First-principles data

unsupported 6-cation-layer ZrO2 (101) slab cleaved from the tetragonal P42/nmc phase, 3.6 × 3.6 × 5.2 Å indexing cell, bare, 1 Zr replaced by Hf per 45 Å² cell, dopants in the top cation layer | PBEsol on r²SCAN+rVV10 geometries (remark: not checked against measurements) | solution energy (taking up monoclinic HfO2 and giving off monoclinic ZrO2) 0.140 eV per Hf | E_vac offset change vs. undoped film (dopant-side face − far face) 0.04 eV